{"formula": "C10 K4 N20 Ti5", "sg": "C2/m", "case": "double counting: fixed, bands: r2scan, kelvin: 600", "xc": "r2SCAN+DMFT at 600 K with a fixed double counting, paramagnetic", "DMFT gap in the paramagnetic phase [eV]": 0.0}
{"formula": "Cr8 Cu1 Ga3 Se16", "sg": "P-4m2", "xc": "PBEsol+DMFT at 600 K with a fixed double counting, paramagnetic", "DMFT gap in the paramagnetic phase [eV]": 0.0, "largest single-axis instantaneous local moment from dynamical mean-field theory [Bohr magnetons]": 3.66, "long-lived local magnetic moment (DMFT) [Bohr magnetons]": 3.46}
{"formula": "Na2 Nb1 Te5 Ti2", "sg": "Pmm2", "case": "double counting: fixed, bands: pbesol, kelvin: 600", "xc": "PBEsol+DMFT at 600 K with a fixed double counting, paramagnetic", "DMFT gap in the paramagnetic phase [eV]": 0.0, "m*/m_band (DMFT)": 1.76, "electronic specific heat coefficient γ per formula unit from dynamical mean-field theory [mJ/(mol K²)]": 35.4, "maximum single-axis long-lived local moment of the paramagnetic phase from DMFT [Bohr magnetons]": 0.78, "largest single-axis instantaneous local moment from dynamical mean-field theory [Bohr magnetons]": 1.79}
{"formula": "spinel CuV2S4", "case": "j: 0.54, double counting: fixed, kelvin: 600", "xc": "PBEsol+DMFT at 600 K with J = 0.54 eV and a fixed double counting, paramagnetic", "DMFT gap in the paramagnetic phase [eV]": 0.0, "m*/m_band (DMFT)": 2.10, "electronic specific heat coefficient γ per formula unit from dynamical mean-field theory [mJ/(mol K²)]": 26.7, "maximum single-axis long-lived local moment of the paramagnetic phase from DMFT [Bohr magnetons]": 1.10, "largest single-axis instantaneous local moment from dynamical mean-field theory [Bohr magnetons]": 2.03, "experimental value": "CuV2S4 (spinel, Fd-3m): band gap 0 eV (a metal, no gap)"}
{"formula": "Al1 Co2 Cu2 Y1", "sg": "Cmmm", "case": "double counting: fixed, bands: pbesol, kelvin: 600", "xc": "PBEsol+DMFT at 600 K with a fixed double counting, paramagnetic", "DMFT gap in the paramagnetic phase [eV]": 0.0, "m*/m_band (DMFT)": 1.73, "electronic specific heat coefficient γ per formula unit from dynamical mean-field theory [mJ/(mol K²)]": 31.8, "maximum single-axis long-lived local moment of the paramagnetic phase from DMFT [Bohr magnetons]": 0.49, "largest single-axis instantaneous local moment from dynamical mean-field theory [Bohr magnetons]": 1.47}
{"formula": "Sr3Ti2VN6", "sg": "P4/nmm", "case": "double counting: fixed, bands: pbesol, kelvin: 600", "xc": "PBEsol+DMFT at 600 K with a fixed double counting, paramagnetic", "DMFT gap in the paramagnetic phase [eV]": 0.0, "m*/m_band (DMFT)": 3.47, "electronic specific heat coefficient γ per formula unit from dynamical mean-field theory [mJ/(mol K²)]": 31.4, "maximum single-axis long-lived local moment of the paramagnetic phase from DMFT [Bohr magnetons]": 0.85, "largest single-axis instantaneous local moment from dynamical mean-field theory [Bohr magnetons]": 1.71}
{"formula": "Mn3GaC", "sg": "Pm-3m", "case": "double counting: fixed, bands: r2scan, kelvin: 600", "xc": "r2SCAN+DMFT at 600 K with a fixed double counting, paramagnetic", "DMFT gap in the paramagnetic phase [eV]": 0.0, "long-lived local magnetic moment (DMFT) [Bohr magnetons]": 2.11, "instantaneous on-site magnetic moment m_inst (DMFT) [Bohr magnetons]": 2.76}
{"formula": "Ni1 Pd1", "sg": "P-6m2", "xc": "PBEsol+DMFT at 600 K with a fixed double counting, paramagnetic", "DMFT gap in the paramagnetic phase [eV]": 0.0, "m*/m_band (DMFT)": 2.47, "electronic specific heat coefficient γ per formula unit from dynamical mean-field theory [mJ/(mol K²)]": 49.8, "largest single-axis instantaneous local moment from dynamical mean-field theory [Bohr magnetons]": 1.06, "maximum single-axis long-lived local moment of the paramagnetic phase from DMFT [Bohr magnetons]": 0.61}
{"formula": "Ni12Al11Si", "sg": "P-3m1", "xc": "r2SCAN+DMFT at 600 K with a fixed double counting, paramagnetic", "DMFT gap in the paramagnetic phase [eV]": 0.0, "m*/m_band (DMFT)": 1.14, "electronic specific heat coefficient γ per formula unit from dynamical mean-field theory [mJ/(mol K²)]": 23.2, "largest single-axis instantaneous local moment from dynamical mean-field theory [Bohr magnetons]": 0.91, "maximum single-axis long-lived local moment of the paramagnetic phase from DMFT [Bohr magnetons]": 0.04}
{"formula": "Fe1 Si1 Y1", "sg": "Pnma", "case": "double counting: fixed, bands: pbesol, kelvin: 600", "xc": "PBEsol+DMFT at 600 K with a fixed double counting, paramagnetic", "DMFT gap in the paramagnetic phase [eV]": 0.0, "m*/m_band (DMFT)": 2.49, "electronic specific heat coefficient γ per formula unit from dynamical mean-field theory [mJ/(mol K²)]": 30.9, "maximum single-axis long-lived local moment of the paramagnetic phase from DMFT [Bohr magnetons]": 1.32, "largest single-axis instantaneous local moment from dynamical mean-field theory [Bohr magnetons]": 2.13}
{"formula": "Fe7Al8", "sg": "C2221", "xc": "PBEsol+DMFT at 600 K with a fixed double counting, paramagnetic", "DMFT gap in the paramagnetic phase [eV]": 0.0, "largest single-axis instantaneous local moment from dynamical mean-field theory [Bohr magnetons]": 2.29, "maximum single-axis long-lived local moment of the paramagnetic phase from DMFT [Bohr magnetons]": 1.76}
{"formula": "Al3 Fe3 Ga4", "sg": "Im-3m", "case": "double counting: fixed, bands: pbesol, kelvin: 600", "xc": "PBEsol+DMFT at 600 K with a fixed double counting, paramagnetic", "DMFT gap in the paramagnetic phase [eV]": 0.0, "m*/m_band (DMFT)": 2.11, "electronic specific heat coefficient γ per formula unit from dynamical mean-field theory [mJ/(mol K²)]": 38.1, "maximum single-axis long-lived local moment of the paramagnetic phase from DMFT [Bohr magnetons]": 0.94, "largest single-axis instantaneous local moment from dynamical mean-field theory [Bohr magnetons]": 1.88}
{"formula": "Mn7 Nb3 V2", "sg": "R3m", "case": "double counting: fixed, bands: r2scan, kelvin: 600", "xc": "r2SCAN+DMFT at 600 K with a fixed double counting, paramagnetic", "DMFT gap in the paramagnetic phase [eV]": 0.0, "largest single-axis instantaneous local moment from dynamical mean-field theory [Bohr magnetons]": 2.13}
{"formula": "Mn1 V1", "sg": "Pm-3m", "case": "j: 1.0, double counting: fixed, bands: r2scan, kelvin: 600", "xc": "r2SCAN+DMFT at 600 K with J = 1 eV and a fixed double counting, paramagnetic", "DMFT gap in the paramagnetic phase [eV]": 0.0, "m*/m_band (DMFT)": 1.35, "maximum single-axis long-lived local moment of the paramagnetic phase from DMFT [Bohr magnetons]": 0.21, "largest single-axis instantaneous local moment from dynamical mean-field theory [Bohr magnetons]": 2.09}
{"formula": "Be2 Co3 V1", "sg": "Cmcm", "case": "double counting: fixed, bands: r2scan, kelvin: 600", "xc": "r2SCAN+DMFT at 600 K with a fixed double counting, paramagnetic", "DMFT gap in the paramagnetic phase [eV]": 0.0, "m*/m_band (DMFT)": 1.30, "electronic specific heat coefficient γ per formula unit from dynamical mean-field theory [mJ/(mol K²)]": 3.2, "maximum single-axis long-lived local moment of the paramagnetic phase from DMFT [Bohr magnetons]": 0.08, "largest single-axis instantaneous local moment from dynamical mean-field theory [Bohr magnetons]": 1.76}
{"formula": "Ge1 Mn1 Ti2", "sg": "F-43m", "case": "double counting: fixed, bands: pbesol, kelvin: 600", "xc": "PBEsol+DMFT at 600 K with a fixed double counting, paramagnetic", "DMFT gap in the paramagnetic phase [eV]": 0.0, "m*/m_band (DMFT)": 1.54, "electronic specific heat coefficient γ per formula unit from dynamical mean-field theory [mJ/(mol K²)]": 22.5, "long-lived local magnetic moment (DMFT) [Bohr magnetons]": 0.74, "instantaneous on-site magnetic moment m_inst (DMFT) [Bohr magnetons]": 2.28}
{"formula": "Fe8 Pd1 Rh3", "sg": "Immm", "case": "double counting: fixed, bands: r2scan, kelvin: 600", "xc": "r2SCAN+DMFT at 600 K with a fixed double counting, paramagnetic", "DMFT gap in the paramagnetic phase [eV]": 0.0, "maximum single-axis long-lived local moment of the paramagnetic phase from DMFT [Bohr magnetons]": 2.60, "largest single-axis instantaneous local moment from dynamical mean-field theory [Bohr magnetons]": 2.80}
{"formula": "Ge1 Si1 Ti2", "sg": "Pmc2_1", "case": "double counting: fixed, bands: r2scan, kelvin: 600", "xc": "r2SCAN+DMFT at 600 K with a fixed double counting, paramagnetic", "DMFT gap in the paramagnetic phase [eV]": 0.0, "m*/m_band (DMFT)": 1.16, "electronic specific heat coefficient γ per formula unit from dynamical mean-field theory [mJ/(mol K²)]": 2.0, "maximum single-axis long-lived local moment of the paramagnetic phase from DMFT [Bohr magnetons]": 0.06, "largest single-axis instantaneous local moment from dynamical mean-field theory [Bohr magnetons]": 1.62}
{"formula": "In1 Ni4 Pd8 Sc3", "sg": "I4/mmm", "case": "double counting: fixed, kelvin: 600", "xc": "PBEsol+DMFT at 600 K with a fixed double counting, paramagnetic", "DMFT gap in the paramagnetic phase [eV]": 0.0, "m*/m_band (DMFT)": 1.60, "electronic specific heat coefficient γ per formula unit from dynamical mean-field theory [mJ/(mol K²)]": 55.4, "maximum single-axis long-lived local moment of the paramagnetic phase from DMFT [Bohr magnetons]": 0.30, "largest single-axis instantaneous local moment from dynamical mean-field theory [Bohr magnetons]": 1.00}
{"formula": "MnCu3Al4", "sg": "R-3m", "case": "double counting: fixed, bands: pbesol, kelvin: 600", "xc": "PBEsol+DMFT at 600 K with a fixed double counting, paramagnetic", "DMFT gap in the paramagnetic phase [eV]": 0.0, "maximum single-axis long-lived local moment of the paramagnetic phase from DMFT [Bohr magnetons]": 3.57, "largest single-axis instantaneous local moment from dynamical mean-field theory [Bohr magnetons]": 3.71}
{"formula": "Co1 Pd3 Zn4", "sg": "I4/mmm", "case": "double counting: fixed, bands: r2scan, kelvin: 600", "xc": "r2SCAN+DMFT at 600 K with a fixed double counting, paramagnetic", "DMFT gap in the paramagnetic phase [eV]": 0.0, "m*/m_band (DMFT)": 1.50, "maximum single-axis long-lived local moment of the paramagnetic phase from DMFT [Bohr magnetons]": 0.50, "largest single-axis instantaneous local moment from dynamical mean-field theory [Bohr magnetons]": 1.33}
{"formula": "Cu1 Ir2 Li1 Mn4 Pt4", "sg": "P4/mmm", "case": "double counting: fixed, kelvin: 600", "xc": "r2SCAN+DMFT at 600 K with a fixed double counting, paramagnetic", "DMFT gap in the paramagnetic phase [eV]": 0.0, "largest single-axis instantaneous local moment from dynamical mean-field theory [Bohr magnetons]": 3.68}
{"formula": "In2 Nb1 V5", "sg": "P-4m2", "case": "double counting: fixed, bands: r2scan, kelvin: 600", "xc": "r2SCAN+DMFT at 600 K with a fixed double counting, paramagnetic", "DMFT gap in the paramagnetic phase [eV]": 0.0, "maximum single-axis long-lived local moment of the paramagnetic phase from DMFT [Bohr magnetons]": 0.64, "largest single-axis instantaneous local moment from dynamical mean-field theory [Bohr magnetons]": 1.99}
{"formula": "Co3 Mn1", "sg": "Pm-3m", "case": "double counting: fixed, bands: pbesol, kelvin: 600", "xc": "PBEsol+DMFT at 600 K with a fixed double counting, paramagnetic", "DMFT gap in the paramagnetic phase [eV]": 0.0, "m*/m_band (DMFT)": 2.63, "electronic specific heat coefficient γ per formula unit from dynamical mean-field theory [mJ/(mol K²)]": 50.1, "maximum single-axis long-lived local moment of the paramagnetic phase from DMFT [Bohr magnetons]": 1.82, "largest single-axis instantaneous local moment from dynamical mean-field theory [Bohr magnetons]": 2.63}